{"compound": "YAP (yttrium orthoaluminate)", "system": "small electron polaron", "method": "r2SCAN meta-GGA", "self-trapping energy [eV]": 0.43, "trap level below the conduction band edge [eV]": 1.48, "lattice deformation energy [eV]": 1.05, "activation energy for hopping [eV]": 0.07}
{"compound": "bismuth copper oxyselenide (BiCuOSe)", "space_group": "No. 129", "system": "small electron polaron", "method": "r2SCAN meta-GGA", "remark": "no self-trapped carrier was found", "self-trapping energy [eV]": 0.00}